{"compound": "coherent epitaxial Si₀.₅Ge₀.₅ film on Si(001)", "system": "Ge atom (bonded to 1 Si at 2.43 Å and 2 Ge at 2.46 to 2.61 Å; 2.0 Å from the defect's centre; 4.9 Å into the Si0.5Ge0.5 from the interface) at a Si vacancy (charge -1; spin moment 1 μB; 3.5 Å into the Si0.5Ge0.5 from the interface) in a stack", "method": "PBEsol ΔSCF on HSE06 geometries", "remark": "atoms' shifts narrowly missed their lab check; one small model of the interface; includes a move of the unpaired electrons, which photoemission may not show", "total Ge 2p BE shift minus its initial-state part (ref. mean line inside defect-free Si₀.₅Ge₀.₅) [eV]": -0.28}